| crystal | space group | case | theory | remark | result |
|---|---|---|---|---|---|
| gaseous Pd(OH)(Me-amd)⁺ | - | doublet, cation of: (N,N'-dimethylacetamidinato)(hydroxo)palladium | ωB97M-V//ωB97X-D3(BJ) | - | electronic energy of the quartet relative to the doublet 0.52 eV |
| Re | P6_3/mmc, hexagonal | unsupported (10-10) film with a thickness of 1.91 nm, made, 16-atomic-layer slab, both surfaces Re-terminated and cut 0.80 Å above the next layer, T = 300 K, transport along [1-210], projected onto atomic spheres | r2SCAN | - | share of the ballistic conductance (layer 1 from the top) 9.1 %; share of the ballistic conductance (layer 2 from the top) 6.4 %; share of the ballistic conductance (layer 3 from the top) 6.8 %; share of the ballistic conductance (layer 4 from the top) 5.1 %; share of the ballistic conductance (layer 5 from the top) 5.6 %; share of the ballistic conductance (layer 6 from the top) 5.5 % |
| bare monoclinic HfO2(001) in a rearranged form | - | recoil ejection of Hf from the surface, kick 50° from the outward normal at a random open azimuth to the Hf atom, which has 5 Hf-O bonds to the surface and lies 0.92 Å below the highest atom, 1.06 nm² cell at 0 K, one trajectory after a recoil of 41.04 eV, the departing fragment being the kicked atoms with any ligands that hung on them, less any that have broken away | r2SCAN molecular dynamics | may be off, as the trajectory didn't conserve energy well | kinetic energy of the departing fragment along the normal (at 113.46 fs) 3.81 eV; kinetic energy of the departing fragment along the normal (at 140.83 fs) 1.87 eV; kinetic energy of the departing fragment along the normal (at 188.01 fs) 0.99 eV; kinetic energy of the departing fragment along the normal (at 240.77 fs) 0.81 eV |
| diamond-cubic Ge | - | As–vacancy pair (E center) (As_Ge–V_Ge), at the measured lattice, charge -2, spin 1/2, about Cs symmetry, nucleus: Ge with 4 Ge at 2.45 to 2.46 Å, 4.31 Å from the atom with the most spin, mean of 2 alike | DD-PBE0 on HSE06 geometries | probably depends on the cell's size; sensitive to the k-mesh | net spin on the atom (in its Voronoi cell) 0.016 electrons |
| electron-induced fragmentation of a free Fe(OAc)3 molecule into Fe(OAc)2 + OAc⁺ + 2e⁻ with the ion in a rearranged structure | - | - | B2GP-PLYP-D3(BJ)//ωB97X-D3(BJ) | not checked against measurements | thermochemical threshold energy at 0 K 10.38 eV |
| gas-phase dissociation NbCl5(NHMe2)⁺ (in loosely held pieces) → NbCl5 + HNMe2⁺ | - | - | ωB97M-V//ωB97X-D3(BJ) | not checked against measurements | dissociation energy at 0 K 0.56 eV |
| germanium at the Σ13 (320)[001] symmetric tilt boundary of face-centered cubic Cu | - | A = 0.69 nm² per solute | RPBE | only its sign in r2SCAN was checked against measurements | Rice-Wang change in the work of separation per solute atom (negative if embrittling) (solute left where the cleavage finds it) -0.46 eV |
| clean Cu2O(111) slab | - | O atom (bonded to C; accepting an H bond from O) of intact adsorbed hexafluoroacetylacetone (enol), surface coverage 0.81 nm⁻² | PBEsol ΔSCF on r2SCAN+rVV10 geometries | its lab check passed, but had no case like this; another termination may be more stable; the surface is metastable, as it has a lower form; includes a rearrangement of the slab; at best metastable, as a reacted form is lower; less sure, as electrons probably drifted into a level that the hole pulls down | core-level O 1s binding energy (from the vacuum level of the adsorbate-free surface, calibrated to one measured line) 536.29 eV; core-level O 1s binding-energy shift (relative to the substrate's own line) 0.28 eV |
| the aqueous cleavage of the Si-N bond of Si(OH)3-NHSiH3 (a cluster model of silicon nitride) by H3PO4 | - | 2 further explicit waters, etchant at 1 mol/L, associative path | ωB97M-V/C-PCM//B3LYP-D4 | this method missed its lab check | Gibbs energy of the reactant complex relative to the separated reactants (25 °C) 21.5 kJ/mol; Gibbs energy of the first transition state relative to the separated reactants (Si-O forms, 25 °C) 35.3 kJ/mol; Gibbs energy of the intermediate relative to the separated reactants (adduct, 25 °C) 2.5 kJ/mol; Gibbs energy of the second transition state relative to the separated reactants (Si-N breaks, 25 °C) 13.8 kJ/mol; Gibbs energy of the product complex relative to the separated reactants (25 °C) -36.9 kJ/mol |
| H_O in a-InGaSnZnO (In:Ga:Sn:Zn = 2:1:1:2) | - | - | HSE06 | a learned potential made the glass; not checked against measurements; in r2SCAN it would probably ionise first at some sites | standard deviation over sites of the lowest single-hop barrier (charge +1, from H on metal to a hydroxyl) 0.31 eV |
| Si2Ti | Fddd, orthorhombic | unsupported (111) film with a thickness of 3.1 nm, made, slab of 50 atomic planes at 300 K, two silicon-terminated surfaces, each cut 0.28 Å above the next silicon plane, current flow parallel to [1-10], indexed with a shortest and c longest | PBEsol on rescaled r2SCAN geometries | not checked against measurements; partly reconstructed from the ideal cut | ballistic conductance per width 18.1 G₀/nm; ballistic conductance per cross-sectional area 0.455 ×10¹⁵ S/m²; ratio to the bulk's ballistic conductance per area 0.728; ratio to the bulk's conductivity (at the same constant relaxation time) 0.436 |
| zincblende SZn | F-43m, cubic | Cl atom occupying a S lattice site next to H at an interstitial site (Cl_S–H_i), charge 0, atom: S with 4 Zn at 2.31 to 2.33 Å, 2.9 Å from the defect | r2SCAN ΔSCF | such values missed their lab check, which had only other elements | core-level S 2p binding-energy shift (relative to the perfect crystal) -0.15 eV; initial-state part of the S 2p shift (relative to the perfect crystal) -0.14 eV; final-state (screening) part of the S 2p shift (relative to the perfect crystal) -0.01 eV |
| SiGe (F-43m) with Be replacing 1.56% of the Ge atoms (3.7×10²⁰ cm⁻³) | - | ordered alloy, neutral dopants in a periodic supercell, undoped r2SCAN lattice parameters, without SOC | LAK on r2SCAN geometries | not checked against measurements | Fermi level below the valence band edge 0.260 eV; Fermi level below the conduction band edge 1.297 eV |
| elementary step cyclo[C(CH3)(SiH)CHCHCHCH]* → cyclo[C(CH3)(Si)CHCHCHCH]* + H* on ZrSi2(021) with Si termination (lattice setting c < a < b) | - | - | optB88-vdW//rev-vdW-DF2 | not checked against measurements | reaction energy (each species adsorbed separately) -0.55 eV |
| hydroxylated α-Al2O3(0001) surface with 15.3 bridging OH groups per nm² | - | band of the antisymmetric Mo-F stretch of F bonded to Mo (mixed with the bend of OH bonded to two Al; the higher in wavenumber of 2 such; 2 modes per cell) at the reacting site after the step O-H* + MoF6 → O-MoF5* + HF, in-plane cell area of 1.4 nm² | r2SCAN+rVV10 | the product may have lower forms | mean length of the stretching bonds 1.877 Å; Cartesian force constant between the bond's two atoms (along the bond) 19.4 eV/Å² |
| (2×1)-reconstructed Si(100) surface with each dimer atom capped by a single H | - | band of the C-C stretch of CH3 bonded to C (mixed with the rock of CH3 bonded to C; the 2nd highest in wavenumber of 3 such; one mode per cell) at the reacting site after the step Si-H* + Mo(NtBu)2(NMe2)2 → Si-Mo(NtBu)2(NMe2)* + HNMe2, in-plane cell area of 1.2 nm² | rev-vdW-DF2 | not checked against measurements; the product may have lower forms | infrared intensity (per cell, field normal to the surface) 0.1 km/mol |
| GaInO4Zn | P2/m, monoclinic | W atom occupying a Ga lattice site (W_Ga), Ga and Zn ordered in rows, charge +1, spin 1, about Cs symmetry, nucleus: Zn with 4 O at 1.95 to 2.03 Å, 3.24 Å from the atom with the most spin, mean of 2 alike | HSE06 | - | net spin on the atom (in its Voronoi cell) 0.005 electrons; net s spin on the atom (in its PAW sphere) 0.003 electrons; net p spin on the atom (in its PAW sphere) 0.001 electrons |
| wurtzite GaN | P6_3mc, hexagonal | Cd atom occupying a Ga lattice site (Cd_Ga), charge 0, spin 1/2, about Cs symmetry, nucleus: N with 3 Ga at 1.94 to 1.95 Å and 1 Cd at 2.26 Å, with the most spin | HSE06 | - | principal ¹⁴N hyperfine value (smallest in size) -6.31 MHz; principal ¹⁴N hyperfine value (middle in size) -6.35 MHz; principal ¹⁴N hyperfine value (largest in size) 74.6 MHz; core-polarization part of the isotropic ¹⁴N hyperfine coupling -27.6 MHz |
| O3 adsorbed on GaAs(110) carrying a single OH on every top-layer Ga and a single H on every top-layer As | - | coverage 0.74 × 10¹⁴ cm⁻², molecular state | ωB97M-V//r2SCAN+rVV10 | not checked against measurements; the surface is metastable, as it has a lower form; at best metastable, as a reacted form is lower in r2SCAN+rVV10; a bond of the surface opens | adsorption energy (negative if bound) -2.03 eV |
| zincblende BN | - | S atom occupying a N lattice site next to H at an interstitial site (S_N–H_i), charge +1, spin 1/2, about Cs symmetry, nucleus: H with 1 N at 1.03 Å and 1 B at 1.34 Å, part of the defect, 1.34 Å from the atom with the most spin | HSE06 | this charge is never the stable one | principal ¹H hyperfine value (smallest in size) 75.0 MHz; principal ¹H hyperfine value (middle in size) -83.7 MHz; principal ¹H hyperfine value (largest in size) -87.4 MHz |
| reactant complex of the gas-phase protolysis WOCl4 + HN(CH3)2 → WO(N(CH3)2)Cl3 + HCl | - | spin-zero state | ωB97X-D3(BJ) | - | H-Cl distance (bond that the reaction forms) 2.72 Å; H-Cl Mayer bond order (bond that the reaction forms) 0.00 |
| gaseous Pd(MeCp)(allyl) | - | name: (allyl)(methylcyclopentadienyl)palladium | r2SCAN-D4//ωB97X-D3(BJ) | not checked against measurements | vertical ionization energy 6.85 eV; adiabatic ionization energy 6.53 eV; adiabatic electron affinity (the anion is rearranged) 0.52 eV; anion vertical detachment energy (the anion is rearranged) 0.97 eV |
| free-standing (010) slab of antipolar orthorhombic (Pbca) Hf0.5Zr0.5O2 with 6 cation layers | - | hkl relative to a 10.0 Å × 5.2 Å × 5.1 Å cell, alternating Hf and Zr cation planes, each surface covered with 2 HF per 51 Å² cell | r2SCAN+rVV10 | not checked against measurements; sensitive to the arrangement of H | spacing between cation layers 1 and 2 (counted from the face with the higher vacuum level) 2.586 Å; spacing between cation layers 2 and 3 (counted from the face with the higher vacuum level) 2.629 Å; spacing between cation layers 3 and 4 (counted from the face with the higher vacuum level) 2.614 Å; spacing between cation layers 4 and 5 (counted from the face with the higher vacuum level) 2.627 Å; spacing between cation layers 5 and 6 (counted from the face with the higher vacuum level) 2.589 Å |
| Pd at the Mo/TaN coincidence phase boundary, (110) plane of Mo against the Ta-terminated (0001) plane of WC-type TaN | - | area per solute 1.05 nm², supercell with 15:14 surface cells, rotation angle 0.4°, in-plane strains in TaN of 1.4% and -0.7% | RPBE | not checked against measurements; an idealized interface, with no sites tried inside the TaN | segregation energy from a substitutional site in bulk Mo (negative if bound) (most stable site) -0.67 eV |
| trimethylsilylated α-cristobalite SiO2(101) (2.4 OSiMe3/nm², 2.4 OH/nm²) | - | C atom (in a molecule with no bond to the surface; bonded to 2 O and C) of intact adsorbed tBuCOOH, surface coverage 0.61 nm⁻² | r2SCAN on r2SCAN+rVV10 geometries | one of several forms of this termination; at best metastable, as a reacted form is lower | Bader charge of C (ground state) 1.57 e; Bader charge of C (with the core hole, counting its charge) 0.46 e; adsorbate's gain of Bader electrons with the core hole (which overstates the charge transfer) 0.09 |
| clean InP (110) | - | reaction InCH3(g) → InCH3* (adsorption of a growth species), A = 1.47 nm² per surface cell | ωB97M-V//r2SCAN+rVV10 | not checked against measurements | adsorption energy (negative if bound) -1.73 eV |
| Ag | Fm-3m, cubic | Ca substituting for Ag at the (111) coherent twin boundary | PBEsol on rescaled r2SCAN geometries (VASP) | not checked against measurements | segregation energy (on the site nearest the fault plane, negative if bound) -0.019 eV |
| Ta | Im-3m, cubic | Zn at a substitutional site (Zn_Ta) | optB86b-vdW on r2SCAN geometries | not checked against measurements | solution energy (against bulk Zn) 0.48 eV |
| 4H-CSi | P6_3mc, hexagonal | Sc atom occupying a Si lattice site next to interstitial C (Sc_Si–C_i), 4H polytype, charge 0, spin 1/2, on the quasi-cubic site of Si, about Cs symmetry, nucleus: Sc with 6 C at 2.09 to 2.61 Å, part of the defect, 2.34 Å from the atom with the most spin | DD-PBE0 on HSE06 geometries | transition-metal guests' couplings missed their lab check | isotropic ⁴⁵Sc hyperfine coupling a -29.9 MHz; axial ⁴⁵Sc hyperfine coupling b (A∥ = a + 2b) 8.19 MHz |
| InP (F-43m) with Hg replacing 3.12% of the In atoms (6.1×10²⁰ cm⁻³) | - | ordered doping with neutral centers, lattice parameters constrained to undoped r2SCAN+rVV10 values, excluding spin-orbit coupling | TASK on r2SCAN geometries | the same calculation in HSE06 missed its lab check | rise of the absorption edge 0.219 eV; optical effective mass of the holes 0.503 m_e; unscreened plasma energy 1.30 eV |
| the reaction Rh(EtCp)(CO)2* → Rh(cyclo[C(CHCH3)CHCHCHCH])(CO)2* + H* on Rh(111) precovered with 5.7 NH per nm² | - | 1.57 nm² cell | harmonic transition-state theory on optB88-vdW//rev-vdW-DF2 | the same calculation in rev-vdW-DF2 missed its lab check on clean surfaces' barriers; may be too fast, as any rise to the separated fragments isn't counted | log10 of the forward rate constant in s⁻¹ (200 °C) 5.2; log10 of the forward rate constant in s⁻¹ (300 °C) 6.5; log10 of the forward rate constant in s⁻¹ (400 °C) 7.4; log10 of the reaction probability per collision from the gas (300 °C, if the layer doesn't block it) 0.0 |
| amorphous In-Ga-Zn-O (In:Ga:Zn = 3:1:1) | - | In atom (bonded to 5 O at 2.13 to 2.16 Å), sample 6, generated by quenching, no defect introduced | r2SCAN | such values missed their lab check, which had only other elements; a learned potential made the glass | quadrupole coupling C_Q of ¹¹⁵In 215 MHz; field-gradient asymmetry η 0.67 |